Relaxed structures from a DFT study of In on P's site at the P core of the 30° Shockley partial in InP (F-43m)

They can include metastable forms and reference structures, such as a clean host or a free molecule. Learned potentials proposed many of the starting structures, and made any amorphous part.

The defect in the dipole's cell (In289P287), relaxed in r2SCAN:
576
Lattice="22.3452 -20.4671 0.9988 21.172 20.4671 -0.9253 0 0 16.707" pbc="T T T"
P 13.012 9.82 -0.409
In 27.541 7.202 -0.252
In 15.444 10.648 -0.275
In 29.902 10.613 -0.329
P 17.882 6.376 -0.232
P 25.131 6.363 -0.195
In 20.304 7.221 -0.192
P 20.286 9.779 -0.205
P 27.504 9.755 -0.249
In 22.701 10.629 -0.198
P 15.477 13.206 -0.248
P 22.714 13.189 -0.157
In 17.903 14.049 -0.169
In 25.124 14.045 -0.191
In 25.204 3.81 -0.137
P 17.981 16.605 -0.074
P 25.183 16.607 -0.108
In 20.406 17.47 -0.051
P 13.231 -0.511 0.074
In 27.991 -2.976 0.232
In 13.461 -3.096 0.305
P 32.979 -3.731 0.367
In 11.184 -6.64 0.535
In 32.952 -6.308 0.481
P 8.732 -7.32 0.639
P 11.178 -4.15 0.556
In 6.419 -2.991 0.727
P 6.557 -0.406 0.843
In 35.423 -2.925 0.85
In 4.171 0.45 0.976
P 42.979 -0.439 1.102
In 40.582 0.423 1.171
P 35.626 -0.397 1.284
P 4.422 3.001 1.251
In 6.842 3.888 1.341
P 6.919 6.438 1.428
In 35.93 3.871 1.523
P 35.974 6.419 1.564
In 9.359 7.242 1.615
P 11.869 2.931 1.713
P 33.523 3.116 1.693
In 31.143 7.264 1.709
P 31.129 9.806 1.742
In 11.798 10.694 1.662
In 14.278 3.839 1.842
P 14.239 6.395 1.758
P 28.755 6.373 1.831
In 16.667 7.234 1.847
P 16.656 9.791 1.822
In 26.307 10.614 1.845
P 19.158 2.968 1.945
In 28.818 3.815 1.89
P 21.513 6.368 1.902
In 23.927 7.214 1.894
P 23.898 9.77 1.887
In 19.078 10.636 1.881
P 19.102 13.194 1.922
P 26.302 13.169 1.887
In 21.518 14.047 1.939
P 31.26 -0.452 1.977
P 26.416 2.964 1.955
In 21.577 3.813 1.963
P 21.588 16.606 2.032
In 24.004 17.47 2
P 9.945 -0.672 2.145
P 16.848 -0.436 2.123
P 24.157 -0.443 2.099
In 19.272 0.415 2.093
In 26.56 0.412 2.067
P 19.539 -17.484 2.301
In 21.945 -16.62 2.253
P 22.01 -14.061 2.338
In 24.423 -13.205 2.342
In 21.988 -6.393 2.337
P 21.917 -3.838 2.257
In 17.068 -2.991 2.289
In 24.331 -2.992 2.264
In 12.199 0.433 2.259
In 33.51 0.651 2.335
In 17.201 -13.202 2.402
P 17.202 -10.647 2.432
P 24.445 -10.646 2.371
In 19.607 -9.797 2.378
In 26.862 -9.792 2.415
P 19.579 -7.241 2.358
P 26.853 -7.235 2.382
P 14.682 -3.86 2.409
P 29.229 -3.83 2.353
In 31.652 -2.946 2.392
In 14.74 -6.422 2.457
In 29.276 -6.384 2.457
P 31.728 -10.655 2.558
In 12.383 -9.877 2.586
P 12.372 -7.339 2.649
P 34.168 -7.201 2.598
In 9.975 -3.173 2.587
In 7.53 -6.455 2.73
In 36.605 -6.39 2.829
P 7.551 -3.906 2.802
P 36.668 -3.834 2.921
In 39.118 -3.008 3.02
In 7.804 0.44 2.952
P 3.025 -0.434 3.079
In 0.625 0.433 3.149
P 39.382 -0.461 3.24
In 36.989 0.366 3.353
P 8.109 2.963 3.397
P 37.106 2.948 3.574
In 10.568 3.746 3.74
P 10.578 6.33 3.721
In 34.78 7.236 3.675
In 32.378 3.972 3.81
P 32.345 6.499 3.802
In 12.996 7.227 3.829
P 13.006 9.799 3.768
In 29.925 10.638 3.84
P 17.883 6.378 3.948
In 27.551 7.226 3.92
P 27.521 9.78 3.924
In 15.434 10.644 3.9
P 15.462 13.205 3.929
P 15.517 2.971 3.958
P 30.03 2.962 3.965
In 17.942 3.823 4.021
In 25.206 3.817 4.035
P 25.143 6.373 3.979
In 20.304 7.223 3.986
P 20.285 9.78 3.971
In 22.7 10.63 3.979
P 22.716 13.189 4.02
In 17.889 14.044 4.012
In 25.126 14.044 3.988
In 30.116 0.385 4.104
P 22.799 2.968 4.057
P 17.958 16.601 4.115
P 25.186 16.606 4.075
In 20.381 17.466 4.128
P 20.538 -0.437 4.171
P 27.722 -0.449 4.192
In 15.685 0.426 4.243
In 22.941 0.416 4.169
P 23.14 -17.475 4.339
In 25.555 -16.609 4.343
In 20.703 -2.987 4.335
In 18.323 -16.635 4.399
P 25.631 -14.05 4.434
In 20.798 -13.211 4.431
P 23.204 -7.24 4.432
In 18.372 -6.397 4.448
P 18.302 -3.841 4.367
P 25.556 -3.84 4.372
In 27.976 -2.989 4.415
P 13.281 -0.45 4.406
P 18.393 -14.072 4.476
In 28.047 -13.18 4.508
P 20.813 -10.65 4.463
P 28.087 -10.621 4.518
In 16.001 -9.812 4.533
In 23.224 -9.797 4.455
P 15.975 -7.259 4.525
In 25.621 -6.394 4.458
P 32.993 -3.72 4.542
In 13.478 -3.008 4.496
P 13.613 -10.694 4.642
In 30.516 -9.774 4.627
P 30.532 -7.205 4.565
In 11.134 -6.428 4.708
In 32.954 -6.3 4.657
P 8.734 -7.277 4.809
P 11.094 -3.856 4.758
In 6.428 -3.014 4.926
In 35.463 -2.968 5.022
P 6.667 -0.447 5.07
In 33.595 0.642 5.133
In 4.255 0.436 5.167
P 42.909 -0.44 5.283
In 40.513 0.424 5.369
P 4.435 2.992 5.422
P 35.846 -0.473 5.487
In 6.867 3.841 5.478
P 6.925 6.402 5.588
In 35.958 3.871 5.682
P 35.987 6.416 5.747
In 9.357 7.226 5.778
In 11.794 10.688 5.834
P 11.83 2.884 5.905
P 33.567 3.091 5.865
P 14.224 6.364 5.937
In 31.139 7.281 5.907
P 31.129 9.824 5.922
In 14.261 3.797 6.019
In 28.808 3.824 6.031
P 28.753 6.383 6.003
In 16.653 7.22 6.022
P 16.649 9.78 5.995
In 26.312 10.615 6.022
P 19.185 2.977 6.118
P 26.408 2.969 6.128
In 21.596 3.824 6.139
P 21.524 6.377 6.077
In 23.937 7.219 6.067
P 23.903 9.774 6.062
In 19.072 10.627 6.056
P 19.098 13.185 6.095
P 26.302 13.169 6.067
In 21.512 14.042 6.113
P 31.463 -0.381 6.18
P 21.576 16.601 6.202
In 23.984 17.474 6.171
P 16.989 -0.442 6.278
P 24.127 -0.441 6.283
In 19.373 0.428 6.262
In 26.522 0.415 6.262
In 21.926 -16.616 6.431
P 21.914 -3.835 6.438
In 24.326 -2.989 6.444
P 19.519 -17.484 6.478
P 22.001 -14.058 6.514
In 24.412 -13.194 6.518
P 24.443 -10.636 6.547
P 19.58 -7.238 6.54
In 21.988 -6.391 6.516
P 14.723 -3.874 6.549
P 29.254 -3.804 6.526
In 17.106 -2.996 6.456
In 17.21 -13.199 6.579
P 17.207 -10.645 6.616
In 19.611 -9.795 6.557
In 26.861 -9.779 6.596
P 26.86 -7.221 6.559
In 14.765 -6.43 6.617
In 29.285 -6.363 6.631
In 31.68 -2.902 6.568
In 12.092 0.396 6.552
P 31.726 -10.668 6.73
In 12.384 -9.865 6.719
P 12.38 -7.323 6.731
P 34.164 -7.207 6.773
In 7.533 -6.463 6.917
In 9.932 -3.13 6.936
In 36.601 -6.397 7.017
P 7.529 -3.915 7.015
P 36.656 -3.842 7.129
In 39.098 -2.995 7.21
P 2.989 -0.429 7.216
In 0.601 0.438 7.292
In 7.674 0.446 7.26
P 39.329 -0.444 7.461
In 36.933 0.443 7.608
P 8.084 2.971 7.58
P 9.927 -0.644 7.743
P 37.107 2.996 7.768
In 34.768 7.245 7.845
In 10.552 3.758 7.915
P 10.569 6.338 7.894
P 13.005 9.801 7.942
In 32.364 3.886 7.956
P 32.354 6.439 7.965
In 12.992 7.229 7.999
In 29.913 10.631 8.022
P 15.55 2.98 8.127
P 29.992 2.996 8.13
P 17.892 6.391 8.12
In 27.549 7.213 8.101
P 20.286 9.784 8.147
P 27.515 9.769 8.103
In 15.436 10.637 8.076
P 15.471 13.197 8.105
In 30.166 0.45 8.209
P 22.807 2.969 8.239
In 17.965 3.84 8.187
In 25.214 3.819 8.217
P 25.141 6.373 8.158
In 20.313 7.23 8.159
In 22.701 10.629 8.154
P 22.705 13.185 8.197
In 17.897 14.044 8.186
In 25.113 14.033 8.165
P 25.138 16.589 8.25
P 27.767 -0.43 8.339
P 17.973 16.6 8.283
In 20.396 17.469 8.309
P 20.541 -0.433 8.385
In 15.856 0.445 8.365
In 22.942 0.417 8.371
P 23.135 -17.472 8.508
In 25.552 -16.603 8.505
P 25.565 -3.826 8.547
In 20.703 -2.985 8.52
P 13.525 -0.489 8.468
In 18.334 -16.624 8.586
P 25.627 -14.046 8.602
In 20.8 -13.205 8.612
P 20.817 -10.646 8.642
In 23.227 -9.792 8.635
P 23.209 -7.234 8.61
In 18.367 -6.397 8.63
In 25.624 -6.381 8.633
P 18.301 -3.839 8.559
In 27.988 -2.972 8.584
P 18.396 -14.064 8.658
In 28.051 -13.201 8.667
P 28.086 -10.637 8.688
In 15.99 -9.811 8.711
P 15.966 -7.253 8.708
P 30.526 -7.208 8.738
P 32.978 -3.731 8.72
In 13.551 -3.047 8.651
P 13.59 -10.671 8.806
In 30.51 -9.777 8.793
In 32.95 -6.308 8.832
In 11.184 -6.592 8.852
P 11.236 -4.073 8.861
P 8.741 -7.293 8.988
In 6.355 -3.01 9.11
In 35.423 -2.926 9.203
P 6.397 -0.444 9.258
In 4.066 0.475 9.359
P 42.966 -0.44 9.47
In 40.572 0.422 9.531
P 35.629 -0.397 9.637
P 4.406 3.012 9.6
In 6.854 3.848 9.654
P 6.916 6.407 9.767
In 35.931 3.869 9.878
P 35.975 6.418 9.921
In 9.347 7.246 9.943
P 9.982 -0.653 9.99
P 11.888 2.94 10.041
P 33.523 3.117 10.046
In 11.796 10.693 10.008
P 14.244 6.397 10.105
In 31.146 7.268 10.059
P 31.133 9.812 10.09
In 14.3 3.842 10.177
In 28.82 3.818 10.243
P 28.758 6.377 10.184
In 16.671 7.238 10.198
In 23.936 7.223 10.247
P 16.658 9.794 10.175
P 23.906 9.779 10.239
In 19.08 10.638 10.235
In 26.316 10.623 10.198
P 26.313 13.18 10.238
P 31.259 -0.45 10.329
P 19.181 2.978 10.295
P 26.418 2.968 10.311
In 21.594 3.825 10.316
P 21.524 6.379 10.253
P 19.101 13.195 10.277
In 21.517 14.047 10.296
In 12.243 0.427 10.443
In 26.564 0.415 10.425
P 21.583 16.606 10.392
In 23.996 17.47 10.369
P 16.955 -0.431 10.507
P 24.16 -0.438 10.465
In 19.351 0.429 10.473
In 21.935 -16.616 10.609
P 21.921 -3.835 10.618
In 17.104 -2.987 10.648
In 24.334 -2.987 10.623
P 19.532 -17.485 10.658
P 22.005 -14.058 10.693
In 24.416 -13.201 10.696
P 24.442 -10.642 10.725
In 19.609 -9.797 10.734
P 19.582 -7.24 10.718
P 26.85 -7.228 10.732
In 21.991 -6.391 10.694
P 29.227 -3.827 10.706
In 31.651 -2.945 10.744
In 33.51 0.651 10.686
In 17.202 -13.202 10.757
P 17.204 -10.648 10.789
In 26.857 -9.784 10.762
In 14.758 -6.419 10.805
In 29.274 -6.381 10.808
P 14.716 -3.857 10.764
In 9.977 -3.131 10.843
P 31.723 -10.653 10.901
In 12.386 -9.865 10.918
P 34.166 -7.202 10.949
P 12.38 -7.324 10.953
In 7.543 -6.441 11.087
P 7.567 -3.885 11.148
In 36.604 -6.391 11.181
In 7.841 0.431 11.174
P 36.666 -3.835 11.275
In 39.115 -3.008 11.378
P 2.992 -0.435 11.47
In 0.6 0.437 11.527
P 39.379 -0.461 11.601
In 36.986 0.367 11.711
P 8.135 2.95 11.723
P 37.105 2.949 11.932
In 10.572 3.807 12.028
In 34.777 7.247 12.025
P 10.577 6.374 12.052
P 13.01 9.815 12.117
In 32.379 3.975 12.162
P 32.344 6.502 12.153
In 13.004 7.247 12.168
In 29.924 10.632 12.191
P 15.526 2.983 12.304
P 30.031 2.963 12.319
P 17.89 6.384 12.298
P 25.143 6.373 12.334
In 20.311 7.228 12.336
In 27.55 7.224 12.274
P 20.292 9.786 12.323
P 27.519 9.778 12.278
In 22.707 10.636 12.331
In 15.44 10.653 12.252
P 15.465 13.213 12.282
In 25.14 14.053 12.343
P 22.8 2.968 12.415
In 17.955 3.827 12.366
In 25.206 3.817 12.391
P 22.728 13.197 12.372
In 17.893 14.048 12.367
P 25.221 16.619 12.425
P 27.724 -0.449 12.549
In 15.684 0.435 12.547
In 22.95 0.417 12.544
In 30.117 0.386 12.459
P 17.96 16.604 12.472
In 20.383 17.467 12.489
P 13.254 -0.449 12.634
P 20.549 -0.437 12.567
P 23.135 -17.47 12.693
In 25.55 -16.603 12.695
P 18.306 -3.842 12.739
P 25.557 -3.839 12.729
In 20.707 -2.989 12.7
In 18.321 -16.633 12.756
P 18.392 -14.07 12.834
P 25.629 -14.045 12.786
In 20.797 -13.21 12.789
In 28.042 -13.17 12.834
P 20.813 -10.65 12.821
In 23.225 -9.797 12.812
P 23.205 -7.24 12.79
In 18.371 -6.399 12.807
In 25.622 -6.393 12.814
In 13.465 -3.024 12.832
In 27.978 -2.989 12.77
P 28.086 -10.614 12.86
In 15.999 -9.809 12.887
P 15.971 -7.255 12.883
P 30.532 -7.203 12.916
P 32.992 -3.719 12.894
P 13.605 -10.679 12.985
In 30.517 -9.773 12.974
In 11.134 -6.444 13.012
In 32.955 -6.299 13.008
P 11.089 -3.882 13.006
P 8.736 -7.287 13.158
In 6.476 -3.004 13.303
In 35.462 -2.968 13.375
P 6.788 -0.424 13.384
In 4.327 0.43 13.497
In 33.594 0.644 13.485
P 42.903 -0.44 13.659
In 40.509 0.427 13.733
P 35.843 -0.472 13.843
P 4.453 2.993 13.763
In 6.863 3.895 13.77
P 6.927 6.443 13.918
In 35.955 3.88 14.036
P 35.982 6.426 14.1
In 9.366 7.243 14.128
P 11.855 3.093 14.21
P 33.566 3.093 14.218
In 11.799 10.697 14.187
P 14.246 6.428 14.286
In 31.137 7.28 14.26
P 16.663 9.804 14.348
P 31.125 9.82 14.275
In 28.807 3.822 14.385
In 14.32 3.881 14.361
P 21.515 6.369 14.431
P 28.751 6.38 14.357
In 16.679 7.25 14.374
In 23.928 7.212 14.422
P 23.895 9.766 14.416
In 19.086 10.64 14.41
In 26.305 10.604 14.376
P 19.11 13.196 14.448
P 26.298 13.155 14.421
P 31.465 -0.381 14.534
P 19.166 2.97 14.475
P 26.407 2.966 14.484
In 21.583 3.814 14.495
In 21.526 14.051 14.466
In 24.014 17.479 14.522
P 16.9 -0.445 14.637
In 19.311 0.419 14.627
In 26.525 0.413 14.623
In 12.137 0.627 14.643
P 21.6 16.609 14.554
P 24.131 -0.446 14.652
P 19.521 -17.482 14.834
In 21.929 -16.615 14.789
P 21.915 -3.84 14.801
In 17.075 -3.001 14.81
In 24.328 -2.994 14.803
P 22.004 -14.057 14.87
In 17.207 -13.197 14.934
In 24.416 -13.195 14.875
P 24.446 -10.637 14.902
In 19.608 -9.796 14.914
In 26.865 -9.782 14.947
P 19.577 -7.24 14.9
P 26.863 -7.223 14.912
In 21.987 -6.395 14.874
P 14.685 -3.866 14.908
P 29.256 -3.806 14.881
In 31.681 -2.902 14.921
P 17.202 -10.642 14.972
In 14.743 -6.427 14.969
In 29.288 -6.366 14.986
P 31.73 -10.654 15.081
In 12.377 -9.854 15.068
P 12.356 -7.311 15.075
P 34.166 -7.199 15.126
In 10.008 -3.167 15.222
In 7.531 -6.483 15.273
In 36.603 -6.392 15.371
P 7.58 -3.949 15.36
P 36.656 -3.838 15.482
In 7.748 0.674 15.528
In 39.097 -2.992 15.565
P 3.043 -0.423 15.552
In 0.641 0.438 15.642
P 39.323 -0.442 15.82
P 8.072 3.151 15.922
In 36.928 0.447 15.962
P 37.106 3 16.119
In 34.763 7.256 16.2
In 10.141 -0.662 16.29
In 10.569 3.804 16.289
In 32.363 3.887 16.31
P 10.581 6.377 16.255
P 32.351 6.44 16.32
In 13.004 7.254 16.362
P 15.506 2.969 16.482
P 29.993 2.995 16.484
In 17.938 3.818 16.546
In 30.17 0.449 16.564
P 22.794 2.962 16.594
P 20.506 -0.44 16.735
P 27.773 -0.434 16.694
In 15.669 0.415 16.692
In 22.915 0.41 16.724
P 23.153 -17.472 16.858
In 18.335 -16.623 16.94
In 25.574 -16.611 16.859
P 18.279 -3.838 16.911
P 25.57 -3.833 16.902
In 20.685 -2.992 16.873
P 18.397 -14.063 17.011
P 25.637 -14.052 16.955
In 20.801 -13.207 16.967
In 28.057 -13.196 17.02
P 20.819 -10.648 16.996
P 28.091 -10.634 17.041
In 23.23 -9.795 16.989
P 23.212 -7.238 16.964
In 18.353 -6.397 16.984
In 25.628 -6.388 16.988
In 15.981 -9.806 17.065
P 15.948 -7.248 17.062
P 30.529 -7.21 17.095
P 13.578 -10.659 17.162
In 30.517 -9.78 17.153
